bare Si(111), with adatoms and rest atoms (2×2), surface Si atom (bonded to 3 Si, and to Al of the adsorbate; 1.0 Å below the adsorbate-free surface's top heavy atom; one of 2 alike) beside reacted AlMe3 (split into C2H6Al (on Si) and CH3 (on Si)), coverage 0.65 per nm² / r²SCAN ΔSCF on r²SCAN+rVV10 geometries (remark: its lab check passed, but had no case like this; the real surface's full reconstruction is left out; other products may be lower) / BE(Si 2p3/2) relative to E_vac of the surface prior to adsorption (single-line experimental calibration) 103.40 eV / ΔBE(Si 2p3/2) vs. the substrate peak -0.67 eV / initial-state contribution to the Si 2p3/2 core-level shift relative to the substrate peak -0.66 eV / Si 2p3/2 XPS shift due to final-state effects, measured from the substrate's own peak -0.01 eV
clean β-Si3N4(10-10) slab, Si atom (in ClH2Si; bonded to 2 H and Cl, and to N of the surface) of reacted SiH2Cl2 (split into ClH2Si (on N) and Cl (on Si)), coverage = 0.76/nm2 / PBEsol ΔSCF on r²SCAN+rVV10 geometries (remark: its lab check passed, but had no case like this; other products may be lower) / BE(Si 2p3/2) relative to E_vac of the surface prior to adsorption (single-line experimental calibration) 107.10 eV / ΔBE(Si 2p3/2) vs. the substrate peak -0.17 eV
Si0.5Ge0.5(100)-p(2×2) (clean, asymmetric-dimer model), surface Si atom (bonded to Si and 2 Ge, and to O of the adsorbate; 0.6 Å below the adsorbate-free surface's top heavy atom) beside intact adsorbed O2, coverage = 0.82/nm2 / HSE06 ΔSCF on r²SCAN+rVV10 geometries (remark: one random arrangement of the alloy; at best metastable, as a reacted form is lower) / BE(Si 2p3/2) relative to E_vac of the surface prior to adsorption (single-line experimental calibration) 104.58 eV / ΔBE(Si 2p3/2) vs. the substrate peak 0.36 eV